DFT results

Task: estimate the r²SCAN result for Cu2AgIn (space group No. 225).
Answer: mean Bader charge on copper atoms -0.05 e, mean Bader charge on silver atoms -0.24 e and mean Bader charge on indium atoms 0.34 e

Q: What does r²SCAN give for KMg4(PO4)3 (space group No. 58)?
A: The mean Bader charge on potassium atoms is 0.89 e, the mean Bader charge on magnesium atoms is 1.78 e, the mean Bader charge on phosphorus atoms is 3.88 e and the mean Bader charge on oxygen atoms is -1.64 e.

Q: What does r²SCAN give for Ta2Ir2InSb (space group I-42d)?
A: The mean Bader charge on tantalum atoms is 1.50 e, the mean Bader charge on iridium atoms is -1.80 e, the mean Bader charge on indium atoms is 0.37 e and the mean Bader charge on antimony atoms is 0.23 e.

Task: estimate the r²SCAN result for Na3CeSb2S6 (space group C2/m).
Answer: mean Bader charge on sodium atoms 0.86 e, mean Bader charge on cerium atoms 1.86 e, mean Bader charge on antimony atoms 1.30 e and mean Bader charge on sulfur atoms -1.18 e

Task: estimate the r²SCAN+rVV10 result for BaSn2O3 (space group No. 29).
Answer: mean Bader charge on barium atoms 1.60 e, mean Bader charge on tin atoms 1.23 e and mean Bader charge on oxygen atoms -1.35 e

Task: estimate the r²SCAN+rVV10 result for C10H7ClN2 (space group P21/c).
Answer: mean Bader charge on carbon atoms 0.19 e, mean Bader charge on hydrogen atoms 0.15 e, mean Bader charge on nitrogen atoms -1.34 e and mean Bader charge on chlorine atoms -0.27 e

Task: estimate the r²SCAN result for Sr2Au7Ge (space group No. 115).
Answer: mean Bader charge on strontium atoms 1.49 e, mean Bader charge on gold atoms -0.46 e and mean Bader charge on germanium atoms 0.26 e

Q: What does r²SCAN give for AgAu4Zn5 (space group No. 123)?
A: The mean Bader charge on silver atoms is -0.24 e, the mean Bader charge on gold atoms is -0.64 e and the mean Bader charge on zinc atoms is 0.56 e.

Q: What does r²SCAN give for LiAcW2O8 (space group No. 2)?
A: The mean Bader charge on lithium atoms is 0.91 e, the mean Bader charge on actinium atoms is 2.43 e, the mean Bader charge on tungsten atoms is 3.08 e and the mean Bader charge on oxygen atoms is -1.19 e.

Q: What does r²SCAN give for Re3Ge7 (space group No. 63)?
A: The mean Bader charge on rhenium atoms is -0.23 e and the mean Bader charge on germanium atoms is 0.10 e.

Q: What does r²SCAN+rVV10 give for RbAgMgS2 (space group No. 67)?
A: The mean Bader charge on rubidium atoms is 0.84 e, the mean Bader charge on silver atoms is 0.21 e, the mean Bader charge on magnesium atoms is 1.66 e and the mean Bader charge on sulfur atoms is -1.35 e.

Q: What does r²SCAN give for Y2Sc (space group No. 8)?
A: The mean Bader charge on scandium atoms is -0.09 e.

Task: estimate the r²SCAN+rVV10 result for MgHfSe3 (space group No. 36).
Answer: mean Bader charge on magnesium atoms 1.67 e, mean Bader charge on hafnium atoms 2.05 e and mean Bader charge on selenium atoms -1.24 e

Q: What does r²SCAN give for trinickel tetrasulfide (Ni3S4) (space group No. 12)?
A: The mean Bader charge on nickel atoms is 0.75 e and the mean Bader charge on sulfur atoms is -0.57 e.

Task: estimate the r²SCAN result for ScHf4N4 (space group I4/m).
Answer: mean Bader charge on scandium atoms 1.47 e, mean Bader charge on hafnium atoms 1.66 e and mean Bader charge on nitrogen atoms -2.03 e

Q: What does r²SCAN give for ScMnAu4 (space group P4/mmm)?
A: The mean Bader charge on scandium atoms is 1.71 e, the mean Bader charge on manganese atoms is 1.05 e and the mean Bader charge on gold atoms is -0.69 e.

Q: What does r²SCAN give for LaCo6As4 (space group No. 187)?
A: The mean Bader charge on lanthanum atoms is 1.47 e, the mean Bader charge on cobalt atoms is 0.16 e and the mean Bader charge on arsenic atoms is -0.60 e.

Task: estimate the r²SCAN result for MgNbO3F (space group No. 12).
Answer: mean Bader charge on magnesium atoms 1.78 e, mean Bader charge on niobium atoms 2.81 e, mean Bader charge on oxygen atoms -1.24 e and mean Bader charge on fluorine atoms -0.87 e

Task: estimate the r²SCAN result for ordered Ba0.75Ca0.25 (space group No. 10).
Answer: mean Bader charge on barium atoms 0.20 e and mean Bader charge on calcium atoms -0.59 e

Q: What does r²SCAN+U give for AgPuO4 (space group No. 12)?
A: The mean Bader charge on silver atoms is 1.02 e, the mean Bader charge on plutonium atoms is 2.71 e and the mean Bader charge on oxygen atoms is -0.93 e.

Q: What does r²SCAN give for ZnGa2Se2S2 (space group P1)?
A: The mean Bader charge on zinc atoms is 0.89 e, the mean Bader charge on gallium atoms is 1.20 e, the mean Bader charge on selenium atoms is -0.74 e and the mean Bader charge on sulfur atoms is -0.91 e.

Q: What does r²SCAN give for Li2TlIO6 (space group No. 146)?
A: The mean Bader charge on lithium atoms is 0.90 e, the mean Bader charge on thallium atoms is 1.73 e, the mean Bader charge on iodine atoms is 3.63 e and the mean Bader charge on oxygen atoms is -1.20 e.

Q: What does r²SCAN+rVV10 give for TlHgPS4 (space group No. 11)?
A: The mean Bader charge on thallium atoms is 0.69 e, the mean Bader charge on mercury atoms is 0.68 e, the mean Bader charge on phosphorus atoms is 1.58 e and the mean Bader charge on sulfur atoms is -0.74 e.

Task: estimate the r²SCAN result for Cs2Pa3PuO12 (space group No. 166).
Answer: mean Bader charge on cesium atoms 0.93 e, mean Bader charge on protactinium atoms 3.00 e, mean Bader charge on plutonium atoms 2.79 e and mean Bader charge on oxygen atoms -1.14 e

Q: What does r²SCAN+rVV10 give for NaTaOCl4 (space group No. 5)?
A: The mean Bader charge on sodium atoms is 0.91 e, the mean Bader charge on tantalum atoms is 2.79 e, the mean Bader charge on oxygen atoms is -1.18 e and the mean Bader charge on chlorine atoms is -0.63 e.

Q: What does r²SCAN+U give for MnSnTeO6 (space group No. 163)?
A: The mean Bader charge on manganese atoms is 1.63 e, the mean Bader charge on tin atoms is 2.57 e, the mean Bader charge on tellurium atoms is 3.40 e and the mean Bader charge on oxygen atoms is -1.27 e.

Task: estimate the r²SCAN result for TlScF4 (space group No. 15).
Answer: mean Bader charge on thallium atoms 0.88 e, mean Bader charge on scandium atoms 2.26 e and mean Bader charge on fluorine atoms -0.79 e

Q: What does r²SCAN give for K3Ra2AmO6 (space group No. 12)?
A: The mean Bader charge on potassium atoms is 0.82 e, the mean Bader charge on radium atoms is 1.56 e, the mean Bader charge on americium atoms is 2.35 e and the mean Bader charge on oxygen atoms is -1.32 e.

Q: What does r²SCAN give for Li4Pa3HfSe8 (space group No. 166)?
A: The mean Bader charge on lithium atoms is 0.91 e, the mean Bader charge on protactinium atoms is 1.79 e, the mean Bader charge on hafnium atoms is 1.84 e and the mean Bader charge on selenium atoms is -1.36 e.

Task: estimate the r²SCAN result for Ba2Nb6O15(TeO3)2 (space group No. 12).
Answer: mean Bader charge on barium atoms 1.69 e, mean Bader charge on niobium atoms 2.90 e, mean Bader charge on tellurium atoms 2.35 e and mean Bader charge on oxygen atoms -1.21 e

Q: What does r²SCAN give for Bi3OsO7 (space group P21)?
A: The mean Bader charge on bismuth atoms is 1.98 e, the mean Bader charge on osmium atoms is 2.34 e and the mean Bader charge on oxygen atoms is -1.18 e.

Q: What does r²SCAN give for AuZr2S4 (space group No. 227)?
A: The mean Bader charge on gold atoms is 0.27 e, the mean Bader charge on zirconium atoms is 2.08 e and the mean Bader charge on sulfur atoms is -1.11 e.